ωB97X-D3(BJ) gives an intermediate of the gas-phase ligand exchange TaCl5 + In(CH3)3 → Ta(CH3)Cl4 + In(CH3)2Cl (singlet, with both the old and the new bonds, off the path) a separation of the indium and chlorine atoms between which the reaction forms a bond of 2.49 angstrom and an In-Cl MBO (bond formed on reaction) of 0.47.